{"formula": "amorphous InGaZnO4 (cooled at 3 K/ps)", "case": "Zn atom (bonded to 4 O; 2.90 Å from the defect) at interstitial H (charge +1; as a hydroxyl; nearest metals Zn at 2.4 Å, In at 2.7 Å, Zn at 2.9 Å, Ga at 3.0 Å and Zn at 3.0 Å)", "xc": "r2SCAN", "remark": "such values missed their lab check; a learned potential made the glass; includes a lasting rearrangement of the glass", "C_Q(⁶⁷Zn) [MHz]": 15.6, "quadrupolar asymmetry parameter η_Q": 0.79}